Calculated properties

According to r2SCAN+rVV10//rev-vdW-DF2, the reaction H2* + F* → HF* + H* on Mo(110) precovered with 7.1 F per nm² (1.12 nm² cell) (remark: the same calculation in rev-vdW-DF2 missed its lab check on clean surfaces' barriers; the layer rearranges into a higher form than its reference, and a lower one may exist; an adsorbed state may be short-lived) has a reverse activation barrier from the separately adsorbed products of 0.46 eV. According to RPBE//rev-vdW-DF2, the reaction SiCl2SiCl3* → SiCl3* + SiCl2* on Si-terminated tetragonal MoSi2(112) precovered with 7.3 N per nm² (1.24 nm² cell) (remark: the surface itself rearranges; the layer rearranges into a lower form than its reference; the layer has a lower arrangement that the search missed; may include a further rebuilding of the surface; a lower path, on which other bonds change too, may exist) has a reverse activation barrier from the separately adsorbed products of 1.75 eV.